## HfTi₂B₄ in Immm, No. 71, vanadium atom occupying a Ti lattice site, substituted fraction x = 1/10
r2SCAN results
electronic DOS in a window of about ±0.4 eV centered on the Fermi energy: 0.300 states/eV per atom

## Rb3K2AgSb2 in R-3m, (10-10) surface, 8.7 Å film
AM05 results
remark: doubtful: it includes the strain energy of another functional's geometry
surface energy σ: 0.42 J/m^2